Simulation summary

chalcopyrite MgSiAs₂ [I4̄2d], O-on-As substitution | r2SCAN with HSE06 band edges | zero-phonon line for hole capture in charge state -1: 1.08 eV | Franck–Condon shift for hole capture at charge -1: 0.58 eV | mean phonon energy of the q → q + 1 hole-capture transition with q = -1: 25 meV | HR factor S, lower limit (h⁺ capture, charge state -1): 23.6 | ΔE_b (classical, nonradiative hole capture, q = -1): 0.11 eV | peak emission energy E_em for hole capture at charge -1 (if radiative): 0.50 eV